compound  symmetry  case  functional  remark  result
Nd5O10Te2Cl3  No. 12  -  DFT-HSE06  4f levels left out  theoretical direct band gap 4.87 eV
Mg4ZnS5  R3m  temperature: 300, grain: 20, mass of: Zn, mass: 24.3  Boltzmann equation in r2SCAN+rVV10, with Zn's mass set to 24.3  -  Tr(κ_ph)/3 at room temperature from the phonon Boltzmann equation at the r2SCAN level, with one atomic species assigned a different mass 27.37 W/(m·K); phonon thermal conductivity κ_ph in the highest-κ direction at room temperature, from the Boltzmann equation with r2SCAN and a modified mass for one element 29.31 W/(m·K); smallest principal component of the lattice thermal conductivity tensor at room temperature from the Boltzmann transport equation with r²SCAN and a modified mass for one element 23.47 W/(m·K); κ_L,max/κ_L,min at room temperature (r²SCAN, BTE, mass of one element modified) 1.25; orientationally averaged lattice thermal conductivity κ_l at room temperature with monoisotopic elements and mass substitution on one species (Peierls–Boltzmann equation, r2SCAN) 28.59 W/(m·K); r²SCAN BTE mode-averaged phonon linewidth normalized by frequency at room temperature with mass substitution on one element 0.77 %
GaZnAgTe3  No. 8  temperature: 300, grain: 20, mass of: Te, mass: 79.0  Boltzmann equation in r2SCAN+rVV10, with Te's mass set to 79  -  direction-averaged κ_L (20 nm grains, 300 K, r²SCAN phonon BTE, one element's mass changed) 0.98 W/(m·K)
monoclinic Nb6C5  -  -  DFT-r2SCAN  -  resistivity ρ at 300 K 34.5 micro-ohm cm
Cd2AsI  No. 33  -  DFT-r2SCAN  -  average volume per atom 34.1 Å3/atom
silicon dicarbodiimide  No. 224  -  DD-r2SCANH  -  DD-r2SCANH minimum direct gap minus fundamental gap 0.00 eV
GaY3N(310) slab  No. 221  -  DFT-r2SCAN  -  surface formation energy 1.40 J m⁻²
zinc-blende GaSb  F-43m  (311) surface  r2SCAN+rVV10  -  surface formation energy 0.76 J m⁻²
Ag3Pd6Ge(001) slab  No. 11  -  DFT-r2SCAN  -  surface formation energy 1.32 J m⁻²
Co20Mn3B6  No. 225  -  r2SCAN, at 300 K with vibrations  -  equilibrium volume at room temperature (r2SCAN + phonons) 9.94 Å3/atom
CrB-type YGe  -  -  DFT-r2SCAN  -  energy width of the hyperbolic regime 0.46 eV; chroma C* 5; CIE L* 71; colour coordinate a* -2; CIE b* -4; smallest principal plasma frequency ħω_p 1.99 eV
AlZnON  No. 29  -  HSE06+D3  -  magnetization M 0.00 Bohr magnetons per atom